First-principles data

Calculations on an OH-treated Ga dangling bond (N3 back-bonded) near the Si₃N₄/GaN interface on the polar faces (depth 0.6 Å in the GaN, Ga-polar (0001) face against Si₃N₄, interface 1) with HISS (remark: one site in one model; the site was built around H, so may be tight; a lower structure may be missing; its depth differs with its charge; not checked against measurements) yield a passivation reaction energy (negative if exothermic) exchanging atoms with O₂ molecules and H₂ molecules at a Fermi level at mid-gap of GaN of -3.33 eV and a ΔE_pass for H₂O → 1/2 H₂ passivation (exothermic < 0), EF at midgap of GaN of -0.57 eV. Calculations on an As dangling bond backed by one each of As, Ga and In, with an OH group added, near the interface of Al₂O₃ on As-terminated In₀.₅Ga₀.₅As(001) (1.3 Å deep in In₀.₅Ga₀.₅As, measured from interface 2, its As-terminated (001) bottom face adjoining Al₂O₃) with HISS (remark: one site in one model; the site was built around H, so may be tight; a lower structure may be missing; the passivant doesn't stay bonded at the defect; the defect moves or rebonds away from this site; its depth differs with its charge; not checked against measurements) yield a passivation reaction energy (negative if exothermic) exchanging atoms with O₂ molecules and H₂ molecules at a Fermi level at mid-gap of In₀.₅Ga₀.₅As of -3.07 eV and a ΔE_pass for H₂O → 1/2 H₂ passivation (exothermic < 0), EF at midgap of In₀.₅Ga₀.₅As of -0.31 eV.